{"compound": "gold (111) surface, bare before adsorption, with 3.4 × 10¹⁴ Cl atoms/cm² adsorbed", "system": "0.87 nm² slab cell", "method": "RPBE//r2SCAN+rVV10", "remark": "r2SCAN+rVV10 missed its lab check on level shifts", "work function [eV]": 5.54, "change in work function from the unmodified surface [eV]": 0.54}
{"compound": "theta-alumina", "system": "H_i–Ga_Al, charge 0, spin 1/2, on the Al site with 4 O at a mean 1.77 Å, about C1 symmetry, nucleus: O with 1 Ga at 1.89 Å and 3 Al at 1.93 to 1.98 Å, 2.28 Å from the atom with the most spin", "method": "HSE06", "remark": "this charge is never the stable one", "net p spin on the atom (in its PAW sphere) [electrons]": 0.030}
{"compound": "wurtzite indium nitride", "system": "B_In center, q = +1, 1 unpaired electron, B displaced off-site, phonon–carrier scattering neglected, averaged over directions", "method": "HSE06 (partly with r2SCAN force constants) + T-matrix and Boltzmann transport", "remark": "the same calculation in r2SCAN missed its lab check on dopants that give free carriers; the defect's scattering is probably a little low; leaves out scattering by the defect's spin or reorientation; from a small supercell, whose images affect the defect strongly", "threshold defect concentration (lowering the lattice thermal conductivity at 300 K by 10%) [cm⁻³]": 3.3e+18, "threshold defect concentration (lowering the lattice thermal conductivity at 300 K by 50%) [cm⁻³]": 4.9e+19}
{"compound": "La atom occupying an W site in amorphous WSi2", "system": "mean across local environments, one per site", "method": "RPBE on r2SCAN geometries", "remark": "not checked against measurements; a learned potential made the glass; some hops differ from the host atom's; only 2 sites gave a value; sites were chosen for an easy hop of the host's atom", "binding energy to a neighbouring W vacancy (positive if they attract) [eV]": 1.90}
{"compound": "the reaction SiH4* + F* → SiH3* + HF* on Si/Ti-terminated C54-TiSi2(131) (axes a < b < c)", "method": "harmonic transition-state theory on RPBE//rev-vdW-DF2", "remark": "a lower path, on which other bonds change too, may exist", "log10 of the forward rate constant in s⁻¹ (200 °C, per site at unit coverages)": -6.6, "log10 of the forward rate constant in s⁻¹ (300 °C, per site at unit coverages)": -3.2, "log10 of the forward rate constant in s⁻¹ (400 °C, per site at unit coverages)": -0.8, "log10 of the backward rate constant in s⁻¹ (300 °C, per site at unit coverages)": 3.9}
{"compound": "amorphous-phase CaMgSi2O6", "system": "one H2O molecule, solute at rest in its lowest-energy site in one amorphous cell, centred 2.38 Å from the nearest atom of the solute-free host, minimum solute–host separation r(H–O) = 1.68 Å", "method": "r2SCAN+rVV10", "remark": "a learned potential made the glass; bonds of the glass change; for the intact gas, which may also react with the glass", "Bader charge of the molecule [e]": -0.04, "longest bond length in the molecule [Å]": 0.998, "largest displacement of an atom of the glass [Å]": 0.50, "strain energy of the glass [eV]": 0.22}
{"compound": "aqueous-phase hydrolysis of the Zr-O linkage by water in the Zr(OH)3-OZr(OH)3 cluster representing ZrO2", "system": "no further explicit waters, etchant at 1 mol/L, hydrolysis", "method": "LC-ωPBE-D3(BJ)/SMD//B3LYP-D4", "remark": "this method missed its lab check; includes the metal's uptake of water; the metal may hold too few waters; forms with a further bridge, which can be much lower, were left out", "Gibbs energy of the reactant complex relative to the separated reactants (25 °C) [kJ/mol]": -13.7, "Gibbs energy of the transition state relative to the separated reactants (Zr-O breaks, 25 °C) [kJ/mol]": 40.7, "Gibbs energy of the product complex relative to the separated reactants (25 °C) [kJ/mol]": 32.4}
{"compound": "amorphous indium gallium zinc oxide with an atomic ratio of In:Ga:Zn = 1:3:2", "system": "O atom (neighbours Ga at 1.85 Å (which has 4 O), Ga at 1.87 Å (4 O), In at 2.13 Å (5 O)), defect-free, melt-quenched sample 7, broadened by 1 eV, energy scale aligned to the experimental peak of ZnO", "method": "LAK with a full core hole on r2SCAN geometries", "remark": "not checked against measurements; a learned potential made the glass", "peak cross-section of the O K-edge absorption (1st of 5 peaks) [Mb]": 1.01, "peak cross-section of the O K-edge absorption (2nd of 5 peaks) [Mb]": 1.02, "peak cross-section of the O K-edge absorption (3rd of 5 peaks) [Mb]": 0.99, "peak cross-section of the O K-edge absorption (4th of 5 peaks) [Mb]": 0.52, "peak cross-section of the O K-edge absorption (5th of 5 peaks) [Mb]": 0.42}
{"compound": "Ir(111) + 1/4 ML O (fcc hollows, 2×2)", "system": "band of the skeletal bend at C bonded to three C and Ru (mixed with the skeletal bend at CH bonded to two C and Ru; the 3rd highest in wavenumber of 4 such; 2 modes per cell) at the reacting site after the step Ru(EtCp)2 → C14H17Ru* + H* (Ru(EtCp)2 dissociates at a C-H bond of an ethyl's CH3), 1.0 nm² per periodic cell", "method": "PBEsol", "remark": "such values missed their lab check in r2SCAN+rVV10; the product may have lower forms", "harmonic wavenumber (intensity-weighted mean) [cm-1]": 587}
{"compound": "bare monoclinic-phase ZrO2 (-111) substrate", "system": "F atom (bonded to Cl, and to Zr of the surface; one of 2 alike) of intact adsorbed ClF3, 0.75 nm⁻² coverage", "method": "PBEsol ΔSCF on r2SCAN+rVV10 geometries", "remark": "not checked against measurements; at best metastable, as a reacted form is lower; less sure, as electrons probably drifted into a level that the hole pulls down", "core-level F 1s binding-energy shift (relative to F bonded to Cl in gaseous ClF3, F-Cl 1.71 Å) [eV]": -2.61}
{"compound": "As_2O≡Ga• defect near the interface of Al2O3 on cation-ended In0.5Ga0.5As(001)", "system": "0.5 Å into the In0.5Ga0.5As from interface 1, the upper cation-terminated (001) face of In0.5Ga0.5As against Al2O3, total charge 0, reaction: among the atoms of Ga• + HCl, a step that breaks As-In, In-O, O-Al and Cl-H and forms In-O, In-Cl, Ga-H and Al-O", "method": "r²SCAN", "remark": "one path at one site in one model; a more direct path may be much lower; an end point may not be fully relaxed; the reactants have a lower arrangement; not checked against measurements", "forward barrier [eV]": 0.13}
{"compound": "monoclinic hafnium oxide", "space_group": "P21/c", "system": "Y_Hf–Ta_Hf, spin-1/2 center with charge +1 and roughly C1 symmetry", "method": "r2SCAN on HSE06 geometries", "net spin on all the Hf atoms [electrons]": -0.04, "net spin on all the O atoms [electrons]": 1.05, "net spin on all the Ta atoms [electrons]": 0.00, "net spin on all the Y atoms [electrons]": 0.00}
{"compound": "amorphous indium gallium zinc oxide with an atomic ratio of In:Ga:Zn = 3:1:2", "system": "O atom (bonded to 3 In and 1 Zn; 2.82 Å from the defect) at an O vacancy (charge +2; the missing O was bonded to 1 In, 2 Ga and 1 Zn; nearest metals Zn at 2.2 Å, Ga at 2.3 Å, Ga at 2.4 Å, In at 2.5 Å and Zn at 3.4 Å)", "method": "r²SCAN", "remark": "such values missed their lab check; a learned potential made the glass", "quadrupole coupling C_Q of ¹⁷O [MHz]": -3.07, "field-gradient asymmetry η": 0.31}
{"compound": "gaseous Ta(iPr)F4", "system": "name: tetrafluoro(isopropyl)tantalum", "method": "binary-encounter-Bethe (BEB) theory on G0W0 levels//ωB97X-D3(BJ)", "remark": "not checked against measurements", "peak total electron-impact ionization cross section [Å²]": 16.8, "electron energy at the peak of the ionization cross section [eV]": 94}
{"compound": "wurtzite aluminum nitride", "space_group": "P63mc", "system": "Zn_Al–S_N, charge +1, spin 1/2, about Cs symmetry, nucleus: Al with 4 N at 1.87 to 1.91 Å, 1.91 Å from the atom with the most spin, mean of 2 alike", "method": "r2SCAN on HSE06 geometries", "remark": "the isotropic part lacks core polarization", "isotropic ²⁷Al hyperfine coupling a [MHz]": -20.8, "axial ²⁷Al hyperfine coupling b (A∥ = a + 2b) [MHz]": 0.75}
{"compound": "short-circuited TiN(111)/Hf0.5Zr0.5O2(001)/TiN(111) capacitor with a polar Pca2_1 film and Ti-terminated electrodes", "system": "8 cation monolayers, ordered alloy, rock-salt TiN coherently strained to the film, ideal abrupt single-domain model, polarization with respect to cubic fluorite (Fm-3m), O-deficient top interface with 1/6 O missing per outermost cation, P away from the top interface", "method": "PBEsol on r2SCAN+rVV10 geometries", "remark": "the same calculation in HSE06 missed its lab check; the film became distorted at an interface", "electron barrier (interface that the polarization points away from) [eV]": 0.75, "electron barrier (interface that the polarization points toward) [eV]": 0.30}